[SG4] triclinic Au₄InSi(100) slab [#2], thickness t = 8.9 Å (remark: doubtful: the cells may differ in a second way, such as a distortion that only some of them made, so their differences needn't come from the stated change): density of states within about 0.2 eV of the Fermi level = 0.361 states/eV per atom
[HISS] tetragonal Ta₂NbMo₃(110) slab [#123], thickness t = 6.8 Å: work function = 4.81 eV
[HSE06] Ti4RhPd [P4/mmm], neutral Rh-on-Ti antisite (next to 4 Pd, 1 Rh and 9 Ti), 54-atom cell, from the pure elements (remark: doubtful: it includes the strain energy of another functional's geometry): defect formation energy = -0.40 eV
[HSE03] cubic ZrTa₂ [#227], neutral hydrogen interstitial defect, 24-atom supercell: density of states within about 0.4 eV of the Fermi level = 1.548 states/eV per atom
[HSE06] tetragonal Mg₂FeO₄ [#141]: density of states within about 0.4 eV of the Fermi level = 0.124 states/eV per atom, spin polarisation near the Fermi level = 99.96 %, largest spin moment on one atom = 3.490 μB
[r2SCAN] monoclinic ordered Ba₂SiTe₃.₅S₀.₅ [#6]: volume = 38.0 Å³/atom
[PBEsol] monoclinic MgB₇ [#12], lead incorporated on the boron sublattice (site 2 of 5), site fraction 1/56 (remark: doubtful: the cell isn't fully relaxed): substitution energy = 6.77 eV
[PBEsol] tetragonal Rh₅Pt₃(110) slab [#123], thickness t = 9.6 Å (remark: doubtful): density of states within about 0.2 eV of the Fermi level = 1.715 states/eV per atom
[r2SCAN] K2PbZrSe4 [P2/m], Cl substituting for Se (6-fold site), 1 in 16: substitution energy = -0.51 eV
[r2SCAN] tetragonal BaPd₂InAl [#129]: calculated band gap = 0.00 eV
[rev-vdW-DF2] chalcopyrite AgInS₂ [#122], rhenium incorporated on the indium sublattice, site fraction 1/8 (remark: doubtful: it includes the strain energy of another functional's geometry): substitution energy = 2.79 eV
[r2SCAN] orthorhombic HfTaGa [#46]: bulk modulus = 163 GPa
[PBEsol] tetragonal perovskite SnTiO₃, aluminum incorporated on the tin sublattice, site fraction 1/8 (remark: doubtful): net spin moment of the cell = 0.106 μB, largest spin moment on one atom = 0.011 μB
[HSE06] monoclinic Mg₂Zn₄S₅Se [#8], neutral antisite zinc on the magnesium sublattice (site 2 of 2), 36-atom supercell: mean outward shift of the defect site's first shell of neighbours = -0.071 Å, largest shift of a host atom = 0.072 Å
[TM] tetragonal LaIrAl₆ [#123]: density of states within about 0.4 eV of the Fermi level = 0.329 states/eV per atom
[r2SCAN+D3(BJ)] TaCl3Br [Immm], Se substituting for Br, 1 in 8: lattice constant a = 6.913 Å, lattice constant b = 8.131 Å, lattice constant c = 9.285 Å, mean distance from the doped site to its 2 nearest neighbours = 2.463 Å, change in volume per atom = 0.155 %
[PBEsol] tetragonal V₅S₄ [#87]: energy of formation = -1.06 eV/atom
[PBEsol] trigonal SrLaZn₂Si₂(112̄0) slab [#164], thickness t = 8.4 Å: work function = 3.38 eV
[PBEsol] TiPtNiZn [I-4m2], neutral Pt vacancy, 32-atom cell, from the pure elements: defect formation energy = 2.96 eV
[r2SCAN] monoclinic Cs₂GeSb₂ [#15], lead incorporated on the germanium sublattice, site fraction 1/6: lattice constant a = 10.88 Å, lattice constant b = 15.48 Å, lattice constant c = 7.311 Å, mean distance from the doped site to its 4 nearest neighbours = 2.920 Å, change in volume per atom = 1.799 %
[r2SCAN] monoclinic PtPdTe₄(110) slab [#12], thickness t = 4.0 Å: surface energy = 0.50 J/m2
[PBEsol] cubic Fr₂TlRhF₆ [#225]: bulk modulus = 40 GPa
[HSE06] trigonal LiZrSe₂(112̄0) slab [#164], thickness t = 11.0 Å: work function = 4.36 eV
[r2SCAN+D3(BJ)] 2H-SnS2 [P-3m1], Pt substituting for Sn, 1 in 9: substitution energy = 0.02 eV
[r2SCAN] hexagonal Y₄InSnC₂ [#187]: lattice constant a = 3.624 Å, lattice constant c = 15.99 Å
[r2SCAN] Bi2YInO6 [Pc]: onset of strong absorption (10 per μm) = 3.738 eV, reflectance at 589 nm = 17.12 %, refractive index at 589 nm = 2.412, extinction coefficient at 589 nm = 0.000, refractive index at 193 nm = 2.143, extinction coefficient at 193 nm = 1.489
[r2SCAN] alpha-PbO2 [Pbcn], Sc substituting for Pb, 1 in 8: lattice constant a = 4.960 Å, lattice constant b = 6.009 Å, lattice constant c = 5.480 Å, mean distance from the doped site to its 6 nearest neighbours = 2.113 Å, change in volume per atom = -0.691 %
[HSE06+D3(BJ)] hexagonal ordered TiCl₁.₅I₁.₅ [#189]: calculated widest gap near the Fermi level = 1.675 eV, calculated gap between filled and empty levels = 1.675 eV
[SevenNet-0+D3(BJ) (machine-learned potential)] Ge3Si3N8 [P3], neutral Li interstitial, 28-atom cell, from the pure elements: defect formation energy = -1.66 eV
[r2SCAN] orthorhombic AlSiP₃(100) slab [#62], thickness t = 8.8 Å (remark: doubtful: the cells may differ in a second way, such as a distortion that only some of them made, so their differences needn't come from the stated change): ionization energy = 5.01 eV
[HSE06] CsLaCdTe3 [Cmcm], neutral Te vacancy (5-fold site), 36-atom cell: calculated widest gap near the Fermi level = 1.976 eV, calculated gap between filled and empty levels = 1.976 eV
[LDA] trigonal ordered CuIn₀.₅Ga₀.₅O₂ [#164]: calculated widest gap near the Fermi level = 0.510 eV, calculated gap between filled and empty levels = 0.510 eV